Crystal & Symmetry & Method & Magnetization M [μB per atom] \\
\hline
orthorhombic LaPdO2Cl & Pnma, #62 & r2SCAN & 0.0 \\
NaCa$_{2}$IO$_{6}$ & P2$_{1}$/c & r2SCAN & 0.0 \\
Ca2HgN & Cmcm & r2SCAN & 0.0 \\
SbAsO4 & P21/m & HSE06 & 0.0 \\
NaPtB & Pbam & PBEsol & 0.0 \\
ThAuSn & P63mc & r2SCAN & 0.0 \\
Ca4Ga2As2S3 & P63/mmc & r2SCAN & 0.0 \\
K$_{2}$SrCoH$_{5}$ & I4mm & r2SCAN & 0.0 \\
Be$_{2}$ZnP$_{2}$ & P-3m1 & r2SCAN & 0.0 \\
KLiSe & P4/nmm & r2SCAN+rVV10 & 0.0 \\
La$_{3}$TlO & Pm-3m & r2SCAN+rVV10 & 0.0 \\
Au$_{2}$HgSn$_{3}$ & P6$_{3}$/mcm & r2SCAN+rVV10 & 0.0 \\